DFT results

Compound  Case  Functional  Remark  Lower limit of log10 of the uptake rate on TiSi2(001) over that on SiO2 (150 °C)  Lower limit of log10 of the uptake rate on TiSi2(001) over that on SiO2 (250 °C)  Lower limit of log10 of the uptake rate on TiSi2(001) over that on SiO2 (350 °C)  Upper limit of log10 of the uptake rate on TiSi2(001) over that on SiO2 (150 °C)  Upper limit of log10 of the uptake rate on TiSi2(001) over that on SiO2 (250 °C)  Upper limit of log10 of the uptake rate on TiSi2(001) over that on SiO2 (350 °C)
bare C54-TiSi2(001) surface relative to amorphous SiO2 (OH density 4.1 nm⁻²)  initial uptake of bis(ethylbenzene)molybdenum with no inhibitor, precursor partial pressure 10 Pa  transition-state theory on r2SCAN+rVV10 (no better than guessing on published processes)  this method missed its lab check on sticking probabilities; first steps on ideal surfaces, not a film's selectivity; one patch of a glass that a learned potential made; the limits are for a further step that takes 1 s or no time; the slab has a lower form; this approach missed its lab check on selectivity; uptake on SiO2 is rough; uptake on TiSi2(001) may be too high  5.9  5.9  5.9  7.4  9.7  11.3